DFT results

## ordered InTe$_{0.25}$Se$_{0.5}$S$_{0.25}$, 2D form
HSE06@PBE results
remark: doubtful
EA: 4.0 eV

## germanium diiodide, 2D form
PBEsol results
EA: 3.7 eV

## Bi$_3$SbS$_6$, 2D form
PBE results
remark: doubtful
EA: 5.3 eV

## ZrSnS2Se2, sheet, -3% biaxial strain in its plane
HSE06 results
remark: doubtful
EA: 6.0 eV

## ZrSSe, 2D form
LDA results
EA: 5.4 eV

## SnSb$_2$S$_2$Te$_2$, 2D form, -0.5% biaxial strain in its plane
HSE06@PBE results
remark: doubtful
EA: 4.0 eV

## GeBiSbTe4, 2D slab, +3% uniaxial strain along a shortest lattice vector
PBEsol results
remark: doubtful
EA: 4.5 eV

## ordered InSbS$_{1.5}$Te$_{1.5}$, 2D form
HSEsol results
remark: doubtful
EA: 4.7 eV

## TiW$_2$S$_5$Se, 2D form
PBE results
remark: doubtful
EA: 5.7 eV

## SnTiF$_8$, 2D form
PW91 results
EA: 6.9 eV

## vanadium disulfide, 2D form, on the lattice of TaS2
PBE results
EA: 5.9 eV

## SnCdSSe, sheet
LDA results
EA: 4.0 eV

## ordered Hf$_{0.5}$Zr$_{0.5}$Si$_{0.5}$Ge$_{0.5}$Te$_4$, 2D form, -1% uniaxial strain along a shortest lattice vector
revPBE results
remark: doubtful
EA: 3.9 eV

## tungsten disulfide, 2D form
PBE0@PBE results
EA: 3.1 eV

## ordered In$_{0.5}$Ga$_{0.5}$Te, 2D form
TPSS results
remark: doubtful
EA: 4.0 eV

## hafnium disulfide, 2D form, +1% uniaxial strain along a shortest lattice vector
LDA results
EA: 5.5 eV

## HfTiS2Se2, sheet
PBEsol results
EA: 5.5 eV

## AlCuI$_4$, 2D form, +1% biaxial strain in its plane
PBE results
EA: 4.2 eV

## ordered Ge$_{0.5}$Sn$_{0.5}$Se$_2$, 2D form, +2.4% biaxial strain in its plane
LDA results
EA: 5.8 eV

## In4AlGaS6, sheet
HSE06@PBE results
remark: doubtful
EA: 3.9 eV

## TiSSe, 2D form, on the lattice of SnSSe
PBE results
remark: doubtful
EA: 5.4 eV

## Pt$_3$SSe$_5$, 2D form
HSE06 results
remark: doubtful
EA: 4.1 eV

## Sn3PbS2Se2, sheet
PBE0@PBE results
remark: doubtful
EA: 2.8 eV

## Zr2S3Se, sheet
PBEsol results
remark: doubtful
EA: 5.6 eV

## molybdenum ditelluride, 2D form
LDA results
EA: 3.9 eV

## SnGeSeTe, sheet
r²SCAN results
remark: doubtful
EA: 3.4 eV

## WSeTe, sheet, +0.75% uniaxial strain along a shortest lattice vector
LDA results
remark: doubtful
EA: 4.1 eV

## GeSb2Se4, sheet
HSEsol results
remark: doubtful
EA: 4.8 eV

## ordered W$_{0.75}$Mo$_{0.25}$Te$_2$, 2D form
PW91 results
EA: 3.8 eV

## zirconium disulfide, 2D form, +0.75% uniaxial strain along a shortest lattice vector
WC results
EA: 5.3 eV

## Bi$_3$SbTe$_6$, 2D form, +2% uniaxial strain along a shortest lattice vector, other dimensions held
PBEsol results
EA: 4.6 eV

## cadmium iodide, 2D form
PBEsol results
EA: 3.9 eV